| compound | case | method | remark | result |
|---|---|---|---|---|
| a free-standing (011) film of 8 cation layers cut from polar orthorhombic (Pca21) HfO2 | polar axis c, with 1 HF taken up on each face per 37 Å² cell | r2SCAN on r2SCAN+rVV10 geometries | not checked against measurements; includes the effect of the field from its faces' net charge; it may have no barrier to the lower form; only metastable | excess energy per surface area (mean of both faces, relative to the crystal and free HF at 0 K) 0.761 J/m²; energy relative to the bulk monoclinic (P21/c) phase and free HF at 0 K 282.1 meV per cation |
| freestanding ZrO$_2$ membrane with (001) faces and 6 cation layers, derived from the polar oIII polymorph (Pca2_1) | polar axis c, with 1 × (O²⁻ added on the positive face and O²⁻ taken off on the negative face) per 27 Å² cell, faces named by its polarization as cut | one-shot HSE06 on r2SCAN+rVV10 orbitals and geometries | not checked against measurements; the film left that phase as it relaxed, and what it became depends on the search | excess energy per surface area (mean of both faces, relative to the crystal) 1.463 J/m²; energy relative to the bulk monoclinic (P21/c) phase 468.6 meV per cation |
| freestanding Hf$_{0.5}$Zr$_{0.5}$O$_2$ membrane with (011) faces and 8 cation layers, derived from the polar oIII polymorph (Pca2_1) | polar c axis, alternating Hf and Zr planes, 1 O per 37 Å² cell on each surface replaced by 2 F apiece, surfaces labeled by the as-cut polarization | LDA on r2SCAN+rVV10 geometries | not checked against measurements; the film left that phase as it relaxed, and what it became depends on the search | excess energy per surface area (mean of both faces, relative to the crystal and free HF and H2O at 0 K) 0.557 J/m²; energy relative to the bulk monoclinic (P21/c) phase and free HF and H2O at 0 K 206.1 meV per cation; vacuum level at the polarization's positive face minus that at its negative face -0.04 eV |